V6O5F19 (P1) by r2SCAN+U+rVV10 => cell volume per atom 11.9 Å3/atom
ordered Ba0.25Ca0.75Mg (P4/mmm) by DFT (r2SCAN) => interband ε2 averaged over 800–2500 nm 21